DFT results

[r2SCAN meta-GGA] Ba4Sn2O in P2_1/m: Ba–O nearest-neighbor distance = 2.47 Å, shortest Sn–Sn bond length = 3.06 Å
[r2SCAN meta-GGA] Sc3Mg3Pd2Au in P-62m: Mg–Au nearest-neighbor distance = 2.70 Å, Mg–Pd nearest-neighbor distance = 2.70 Å, Sc–Pd nearest-neighbor distance = 2.93 Å
[r2SCAN meta-GGA] NaCaRh4Ge4 in P4/mmm: Rh–Ge nearest-neighbor distance = 2.42 Å, Ca–Ge nearest-neighbor distance = 3.21 Å, Na–Ge nearest-neighbor distance = 3.21 Å
[r2SCAN meta-GGA] ordered Hf1.5Zr0.5Ag in P4mm: Hf–Ag nearest-neighbor distance = 2.98 Å, Zr–Ag nearest-neighbor distance = 3.05 Å
[r2SCAN meta-GGA] Ni9In2Ga in P4/mmm: Ni–Ga nearest-neighbor distance = 2.48 Å, shortest Ni–Ni bond length = 2.48 Å, Ni–In nearest-neighbor distance = 2.59 Å
[r2SCAN+rVV10] C9H7I2Mo in P-1: C–H nearest-neighbor distance = 1.08 Å, shortest C–C bond length = 1.37 Å, Mo–C nearest-neighbor distance = 2.18 Å, Mo–I nearest-neighbor distance = 2.82 Å
[r2SCAN meta-GGA] ScTaCr4 in F-43m: shortest Cr–Cr bond length = 2.46 Å, Sc–Cr nearest-neighbor distance = 2.89 Å, Ta–Cr nearest-neighbor distance = 2.89 Å
[r2SCAN meta-GGA] CaLu2O4 in Fd-3m: Lu–O nearest-neighbor distance = 2.23 Å, Ca–O nearest-neighbor distance = 2.27 Å
[r2SCAN meta-GGA] YGa in Cmcm: shortest Ga–Ga bond length = 2.59 Å, Y–Ga nearest-neighbor distance = 3.05 Å
[r2SCAN meta-GGA] Mg2ZrPd2 in Cmmm: Mg–Pd nearest-neighbor distance = 2.74 Å, Zr–Pd nearest-neighbor distance = 2.88 Å
[r2SCAN+rVV10] Si2Se3S in Cm: Si–S nearest-neighbor distance = 2.14 Å, Si–Se nearest-neighbor distance = 2.28 Å
[r2SCAN meta-GGA] ordered Na0.5Li0.5TaSe2 in P-3m1: Ta–Se nearest-neighbor distance = 2.62 Å, Li–Se nearest-neighbor distance = 2.67 Å, Na–Se nearest-neighbor distance = 2.91 Å
[r2SCAN+rVV10] Tl2BaTcBr8 in P2/m: Tc–Br nearest-neighbor distance = 2.47 Å, Tl–Br nearest-neighbor distance = 3.17 Å, Ba–Br nearest-neighbor distance = 3.24 Å
[r2SCAN meta-GGA] Y2Fe3Ir in P63/mmc: shortest Fe–Fe bond length = 2.59 Å, Fe–Ir nearest-neighbor distance = 2.66 Å, Y–Ir nearest-neighbor distance = 3.05 Å
[r2SCAN meta-GGA] Sc4Pd2AuIn in R-3m: Sc–Au nearest-neighbor distance = 2.82 Å, Sc–Pd nearest-neighbor distance = 2.83 Å, Sc–In nearest-neighbor distance = 2.97 Å
[r2SCAN meta-GGA] Y2BiRuO8 in Cmmm: Ru–O nearest-neighbor distance = 1.86 Å, Bi–O nearest-neighbor distance = 2.09 Å, Y–O nearest-neighbor distance = 2.17 Å
[r2SCAN+rVV10] ordered Cs1.5Na0.5ZnCl4 in P-3m1: Zn–Cl nearest-neighbor distance = 2.20 Å, Na–Cl nearest-neighbor distance = 2.72 Å, Cs–Cl nearest-neighbor distance = 3.30 Å
[r2SCAN meta-GGA] NiInZrS3 in P2_1/m: Ni–S nearest-neighbor distance = 2.25 Å, Zr–S nearest-neighbor distance = 2.52 Å, In–S nearest-neighbor distance = 3.07 Å
[r2SCAN meta-GGA] Ti2Nb2VB6 in Cmmm: shortest B–B bond length = 1.72 Å, Nb–B nearest-neighbor distance = 2.34 Å, Ti–B nearest-neighbor distance = 2.35 Å, V–B nearest-neighbor distance = 2.39 Å
[r2SCAN+rVV10] SrAs in Immm: shortest As–As bond length = 2.49 Å, Sr–As nearest-neighbor distance = 3.13 Å
[r2SCAN meta-GGA] Sr2Pd5Sb2 in P4/mmm: Pd–Sb nearest-neighbor distance = 2.59 Å, Sr–Pd nearest-neighbor distance = 2.99 Å
[r2SCAN meta-GGA] LaRu2Sb2 in P4/nmm: Ru–Sb nearest-neighbor distance = 2.58 Å, La–Ru nearest-neighbor distance = 3.45 Å
[r2SCAN meta-GGA] LiY2AgS4 in P2/m: Y–S nearest-neighbor distance = 2.72 Å, Li–S nearest-neighbor distance = 2.77 Å, Ag–S nearest-neighbor distance = 2.79 Å
[r2SCAN meta-GGA] TlPu2O6 in P-31m: Pu–O nearest-neighbor distance = 2.18 Å, Tl–O nearest-neighbor distance = 2.33 Å